YMn5Ge3 [Cmcm] / r2SCAN / magnetic moment per atom 0.00 Bohr magnetons per atom
Y8Ag2Zn [C2/m] / r2SCAN / magnetic moment per atom 0.06 Bohr magnetons per atom
Cs2NaCrCl6 [P-3m1] / r2SCAN+U+rVV10 / magnetic moment per atom 0.00 Bohr magnetons per atom
CsUCl5 [C2/c] / r2SCAN+U / magnetic moment per atom 0.00 Bohr magnetons per atom
SrAgF4 [I4/mcm] / r2SCAN / magnetic moment per atom 0.00 Bohr magnetons per atom
KNaPuF6 [P-31c] / r2SCAN+U / magnetic moment per atom 0.44 Bohr magnetons per atom
W4Fe3 [P6/mmm] / r2SCAN / magnetic moment per atom 0.00 Bohr magnetons per atom
PuZrF7 [P21] / r2SCAN+U / magnetic moment per atom 0.56 Bohr magnetons per atom